DFT results

r2SCAN run on MnPd7Sb2 (I4/mmm) finished: magnetic moment per atom = 0.5 μ_B/atom
r2SCAN+rVV10 run on Pb3(XeF2)11(PF6)6 (C2/m) finished: distance to the convex hull = 0.0 meV/atom, E_coh = 2.99 eV per atom, volumetric mass density = 4.40 g cm⁻³, DFT+SOC formation energy = -1.932 eV per atom
HSE06 run on LiCaCd2F8 (Pmmm) finished: highest F on-site moment magnitude within atom-centered spheres = 0.33 μ_B
r2SCAN run on Al2 Hf6 N1 (Fm-3m, no. 225) finished: elastic stiffness constant C11 = 168 GPa, elastic stiffness constant C12 = 122 GPa, elastic stiffness constant C44 = 81.4 GPa